Computed values

RPBE run on Cl diffusion along the Σ5 (001) twist grain boundary in bcc Mo (remark: the same calculation in r2SCAN missed its lab check) finished: E_segr vs the solute in its ground-state site in bulk Mo (<0 = bound) = -1.79 eV